With DFT (r2SCAN), we obtain for NiRuSn4 (space group I4/mcm) a resistivity–mean free path product along the worst axis of 22.2 ×10⁻¹⁶ Ω m².
With DFT (r2SCAN), we obtain for SrYCuS3 (space group Pnma) an effective mass of electrons of 0.65 mₑ.
With DFT (r2SCAN), we obtain for Fe2CoAlC (space group P4/mmm) an imaginary dielectric function ε2 (interband only) at 0.5 eV of 51, an imaginary dielectric function ε2 (interband only) at 0.75 eV of 27, an imaginary dielectric function ε2 (interband only) at 1 eV of 20, an imaginary dielectric function ε2 (interband only) at 1.25 eV of 21, an imaginary dielectric function ε2 (interband only) at 1.5 eV of 21 and an imaginary dielectric function ε2 (interband only) at 2 eV of 13.
With DFT (r2SCAN), we obtain for ordered Ba0.5Ca0.5Au2Sn (space group R-3m) a R at λ = 450 nm of 62 %, a R at λ = 550 nm of 66 %, a R at λ = 633 nm of 70 % and a R at λ = 650 nm of 69 %.
With r2SCAN+rVV10, we obtain for Ba2SnGeN (space group P21/m) an unscreened Drude plasma energy of 2.28 eV, a minimum unscreened plasma energy over polarizations of 0.91 eV, a first (lowest) plasmon energy of 10.54 eV, an onset of interband transitions of 0.38 eV, a solar-weighted absorptance of an optically thick sample of 65 % and a visible light transmittance of a 10 nm film of 41 %.
Calculations on Hf3VIr12 (space group P4/mmm) with DFT (r2SCAN) yield an unscreened Drude plasma energy of 5.19 eV, a minimum unscreened plasma energy over polarizations of 4.66 eV, a solar-weighted absorptance of an optically thick sample of 38 %, a visible light transmittance of a 10 nm film of 12 %, a width of the photon-energy range with hyperbolic dispersion of 0.00 eV and an average interband ε₂ between 800 and 2500 nm of 36.
Calculations on Ag2Au3Ge (space group Cmmm) with DFT (r2SCAN) yield an electric field gradient (EFG) Vzz at silver nuclei of -0.76 ×10²¹ V/m², an EFG asymmetry parameter η at the Ag site of 0.84, an electric field gradient (EFG) Vzz at germanium nuclei of -3.27 ×10²¹ V/m², an EFG asymmetry parameter η at the Ge site of 0.51, a magnitude of the Ge quadrupole coupling constant of 15.5 MHz and a highest zero-field quadrupole resonance frequency of the Ge nuclei of 2.52 MHz.
With r2SCAN+rVV10 shifted to the HSE06 gap, we obtain for C10H20CaN2O8S2 (space group P-1) a long-wavelength index of refraction of 1.60, an ε_inf of 2.57, a n at 589 nm of 1.62, a zero-frequency electronic birefringence Δn(0) of 0.085, an optical anisotropy Δn (589 nm) of 0.092 and a Vd of 63.
Calculations on BaMg2FeH8 (space group P-3m1) with r2SCAN + spin-orbit coupling yield a spin-orbit-induced spin splitting in the valence band of 0.00 meV, a k-linear spin-splitting coefficient of the valence band of 0.00 eV Å, a spin splitting ΔCB of 0.00 meV and a conduction-band spin-splitting constant α of 0.00 eV Å.
With r2SCAN+rVV10, we obtain for BaYMnSe4 (space group P-1) a mean net atomic charge of Ba from Bader analysis of 1.46 e, a mean net atomic charge of Y from Bader analysis of 1.96 e, a mean net atomic charge of Mn from Bader analysis of 1.02 e and a mean net atomic charge of Se from Bader analysis of -1.11 e.
With DFT (r2SCAN), we obtain for Sc3Au4In (space group P4/mmm) an imaginary dielectric function ε2 (interband only) at 3 eV of 12 and an imaginary dielectric function ε2 (interband only) at 5 eV of 9.1.
Calculations on Mn4AlSiC2 (space group P-6m2) with DFT (r2SCAN) yield a Mn 3d PDOS per atom integrated over occupied states of 5.7, a barycentre of the filled part of the Mn 3d band referenced to the Fermi energy of -2.95 eV, an Al 3p PDOS per atom integrated over occupied states of 2.4, a barycentre of the filled part of the Al 3p band referenced to the Fermi energy of -3.92 eV, a Si 3p PDOS per atom integrated over occupied states of 2.9 and a barycentre of the filled part of the Si 3p band referenced to the Fermi energy of -4.80 eV.
Calculations on Ho2O3 (space group Ia-3) with hybrid DFT (HSE06) (remark: 4f levels left out) yield a calculated smallest direct gap of 5.55 eV. Measurements on it find a band gap of 5.3 eV.
Calculations on C31H32BrN3O3 (space group P1) with r2SCAN+rVV10 yield an atomic volume of 9 Å^3/atom.
Calculations on C6H10N2Na2O10S2Zn (space group P2_1/c) with r2SCAN+rVV10 yield an average Bader volume of Na of 8.6 Å3, an average Bader volume of Zn of 9.1 Å3, an average Bader volume of C of 6.7 Å3, an average Bader volume of O of 16.7 Å3, an average Bader volume of N of 13.1 Å3 and an average Bader volume of H of 5.1 Å3.
With DFT (r2SCAN), we obtain for EuNi2Sb2 (space group I4/mmm) a Fermi-level density of states g(EF) in the presence of SOC of 0.68 per eV per atom.
With DFT (r2SCAN), we obtain for MgPd5As2 (space group C2/m) a Pd 4d partial density of states at the Fermi level per eV per Pd atom of 0.29, an As 4s partial density of states at the Fermi level per eV per As atom of 0.074 and an As 4p partial density of states at the Fermi level per eV per As atom of 0.49.
With DFT (r2SCAN), we obtain for Sr2Au5Sn3 (space group Ibam) an atomic volume of 24 Å^3/atom.
With r2SCAN+rVV10, we obtain for OsC3O3Cl2 (space group C2/m) an effective mass of electrons of 3.40 mₑ.
With r2SCAN+rVV10, we obtain for RbPbYCl6 (space group P-31c) an average Bader volume of Rb of 29.0 Å3, an average Bader volume of Pb of 24.5 Å3, an average Bader volume of Y of 14.0 Å3 and an average Bader volume of Cl of 36.8 Å3.
With DFT (r2SCAN), we obtain for Y4RhGa (space group C2/c) a maximum sphere-projected spin moment of 0.08 Bohr magnetons.
With hybrid DFT (HSE06), we obtain for MgHfV2O6 (space group P1) a calculated band gap Eg of 2.9 eV.
With DFT (r2SCAN), we obtain for Mg2Ag3Ga3 (space group Pmmm) a λ_dip (reflectance) of 610 nm and a reflectance at the dip minimum of 71 %.
Calculations on TiRhAu (space group Cmcm) with DFT (r2SCAN) yield an absorption cross section per unit volume of a small sphere in water from 400 to 700 nm of 10 μm²/μm³ and an absorption cross section per unit volume of a small sphere in water from 700 to 1350 nm of 4.1 μm²/μm³.